compound & space group & system & method & remark & result \\
\hline
monoclinic NbTaO₅ & P2/m & (100) biaxial strain, ε = +0.5% & PBEsol & doubtful & electron band mass 0.64 mₑ \\
Mn3NiN & Pm-3m & - & r2SCAN & - & calculated energy gap 0.00 eV \\